C$_{13}$H$_{14}$ClN$_3$O$_3$Pt (No. 2) by r2SCAN+rVV10 -> number of 2p electrons per carbon atom in filled states 2.7, C 2p-band center vs. VBM (occupied states) -5.77 eV, number of 2p electrons per oxygen atom in filled states 4.6, O 2p-band center vs. VBM (occupied states) -5.16 eV, number of 3p electrons per chlorine atom in filled states 5.5, Cl 3p-band center vs. VBM (occupied states) -3.15 eV
C5H9NO2 (P212121) by r2SCAN+rVV10 -> number of 2p electrons per nitrogen atom in filled states 3.6, N 2p-band center vs. VBM (occupied states) -6.47 eV